the yttrium cobalt silicide YCo2Si2 in I4/mmm (spin-orbit: if heavy) was studied in DFT-r2SCAN, where its r2SCAN electron-phonon resistivity at 300 K in the lowest-resistivity direction, including any SOC correction equals 7.91 uOhm cm, its ρ_max/ρ_min over directions (r2SCAN, SOC-corrected where applicable) equals 2.09, its Ziman resistivity ρ_e-ph at T = 77 K equals 1.20 uOhm cm, its r2SCAN phonon-limited temperature coefficient of resistivity α at 300 K with any correction for spin-orbit coupling equals 0.404 % per K, its r2SCAN Drude scattering time τ of electrons at 300 K, including any SOC correction equals 24.1 fs and its r²SCAN intraband plasma frequency with spin-orbit coupling correction, if any equals 4.09 eV.
Within Boltzmann equation in PET-MAD, on a structure that the potential relaxed and DFT didn't, TiAlSbO6 in P42nm (temperature: 300) is found to have an average lattice thermal conductivity at 300 K from the Boltzmann transport equation with a machine-learned potential of 14.98 W/m-K, a κ_ph at 300 K along the most thermally conductive direction, from the BTE using a machine learning potential (MLP) of 16.28 W/m-K, a smallest eigenvalue of κ_lat (ML potential, phonon BTE, T = 300 K) of 14.33 W/m-K, a lattice thermal conductivity anisotropy ratio κ_max/κ_min at 300 K (BTE, machine-learned potential) of 1.14, a mean phonon thermal conductivity κ_ph at 300 K for isotopically pure material (Boltzmann transport, machine-learned force field) of 15.07 W/m-K and an average phonon linewidth-to-frequency ratio at 300 K from the Boltzmann transport equation with a machine-learned interatomic potential of 1.32 %.